Computed values

Formula; Space group; Case; Theory; Remark; Surface energy [J/m2]; expt.
(11-20)-oriented wurtzite CdO surface; -; 7.3 Å thick film; DFT (LDA); doubtful: it includes the strain energy of another functional's geometry; 1.2; CdO (Fm-3m): mean surface energy = 0.5 J/m² (rough surface enthalpy from heat of dissolution of powder, heat of solution calorimetry)
(10-10)-oriented trigonal In6AsP2Sb3 surface; P31m, No. 157; 6.7 Å thick film; MACE-MPA-0 (machine-learned potential); -; 0.4; -
(111)-oriented fluorite-type PtAl2 surface; Fm-3m, No. 225; 13.6 Å thick film; MEAM (force field); -; 0.6; -
(001)-oriented rock-salt ScBi surface; -; 8.9 Å thick film; MS2; doubtful: it includes the strain energy of another functional's geometry; 0.6; -
HfTiO4; I41md; (110) surface, 7.1 Å film; MACE-MPA-0 (machine-learned potential); -; 0.9; -
(100)-oriented tetragonal Sc2Ni2In surface; P4/mbm, No. 127; 3.5 Å thick film; DFT (r2SCAN); doubtful: it includes the strain energy of another functional's geometry; 1.6; -
(11-20)-oriented trigonal Si2CGe surface; P3m1, No. 156; 5.2 Å thick film; DFT (PBE); -; 0.6; -
(0001)-oriented trigonal Al2O3 surface; P3_121, No. 152; 11.0 Å thick film; DFT (PBEsol); -; 1.5; Al2O3 (phase not stated): mean surface energy = 0.9 J/m²
(11-20)-oriented rhombohedral ZnSiCS surface; R3m, No. 160; 8.2 Å thick film; PET-OMat-S (machine-learned potential); -; 0.7; -
(111)-oriented NaTl-type LiZn surface; Fd-3m, No. 227; 3.5 Å thick film; DFT (LDA); doubtful: it includes the strain energy of another functional's geometry; 0.7; -
(010)-oriented orthorhombic ordered Ga0.5Al0.5P surface; Pmc2_1, No. 26; 13.4 Å thick film; DFT (PBE); -; 0.6; -
(110)-oriented half-Heusler ScNiSb surface; -; 6.4 Å thick film; DFT (r2SCAN); doubtful: it includes the strain energy of another functional's geometry; 1.5; -
monoclinic NaOH; P21/m; (010) surface, 8.4 Å film; SevenNet-0 (machine-learned potential); doubtful; 0.4; -
(100)-oriented monoclinic TiTaAl4 surface; P2/m, No. 10; 6.0 Å thick film; PET-OMat-S (machine-learned potential); -; 1.7; -
(11-20)-oriented rhombohedral InBAsBi surface; R3m, No. 160; 6.2 Å thick film; DFT (r2SCAN); doubtful: it includes the strain energy of another functional's geometry; 0.5; -
(10-10)-oriented 2H-AuAlO2 surface; -; 12.7 Å thick film; DFT (PBE); -; 0.8; -
Li2Pt; P6/mmm; (11-20) surface, 12.5 Å film; DFT (PBEsol); -; 1.0; -
NaBiTe2; R-3m; (11-20) surface, 9.0 Å film; DFT (r2SCAN); doubtful: it includes the strain energy of another functional's geometry; 0.3; -
(11-20)-oriented trigonal AuYS2 surface; P3m1, No. 156; 8.8 Å thick film; PET-OMAD-S (machine-learned potential); doubtful: the cells may differ in a second way, such as a distortion that only some of them made, so their differences needn't come from the stated change; 0.2; -
(001)-oriented orthorhombic Co2Cu3 surface; Immm, No. 71; 18.9 Å thick film; EAM (force field); -; 2.3; -
(010)-oriented orthorhombic MoGeSi surface; Fdd2, No. 43; 11.0 Å thick film; PET-MAD-S 1.6 (machine-learned potential); -; 1.6; -
(100)-oriented orthorhombic PbCdSe2 surface; Pmn2_1, No. 31; 4.0 Å thick film; DFT (PBEsol); -; 0.2; -
(100)-oriented tetragonal Cu3Se2 surface; P-42_1m, No. 113; 12.8 Å thick film; SevenNet-0 (machine-learned potential); -; 0.8; -
(100)-oriented tetragonal SrCdGeTe4 surface; P-42m, No. 111; 4.2 Å thick film; PET-OMat-S+D3(BJ) (machine-learned potential); -; 0.3; -